DFT results

Within DFT (PBE), TaW2CN2 [Amm2] is found to have a lowest q = 0 optical phonon frequency ν_opt (minus sign if imaginary) of 176.4 cm-1.

GeSi2N4 [I-42d] was studied in DFT (PBE), where its a equals 6.584 angstrom and its cell parameter along the c axis equals 6.680 angstrom.

Within DFT (PBE), K5Sr2P3 [I4/mmm] is found to have a density of 2.239 g/cm3, a mean NN distance of 3.320 angstrom, an a of 5.344 angstrom, a cell parameter along the c axis of 24.09 angstrom and an average distance between Sr and its 4 nearest neighbours of 3.099 angstrom.

A neutral silicon monovacancy in Si3P4 [I-43d] (periodic cell with 28 atoms) was studied in DFT (PBE), where its average outward movement of the atoms coordinating the defect site equals -0.488 angstrom and its largest displacement of a host atom equals 1.137 angstrom.

NbSi3C4 [P3m1] was studied in r2SCAN meta-GGA, where its DOS within ~0.4 eV of EF equals 0.289 states/eV per atom.

Within r2SCAN meta-GGA, the AgCuIn6 (110) surface [C2/m] (t_film = 7.8 Å) is found to have an E_vac − EF of 4.14 eV.

Within r2SCAN meta-GGA, the (10-10) surface of Ti2HfCN2 [P-3m1] (8.0 Å film) is found to have a surface energy γ of 3.05 J/m^2.

Within PET-OMAD-S (machine-learned potential), In3Al3Ga2As8 [Pm] is found to have a formation energy of -0.30 eV/atom.

A neutral iron monovacancy in Fe2CoNi [P4/mmm] (periodic cell with 32 atoms) was studied in DFT (PBEsol), where its average outward movement of the atoms coordinating the defect site equals -0.064 angstrom and its largest displacement of a host atom equals 0.204 angstrom.

Within PBE+D3(BJ), neutral interstitial niobium in TaNbS2Te2 [P-6m2] (relative to the pure elements, supercell of 24 atoms) is found to have an E_form of -0.72 eV.

Within HSE06 hybrid DFT, the (110) surface of TiSnS4 [Imma] (5.1 Å film) is found to have a computed direct band gap of 1.794 eV.

Within r²SCAN+rVV10, an atomically thin sheet of Bi3SbTe6 (remark: doubtful) is found to have an ionization potential of 5.39 eV.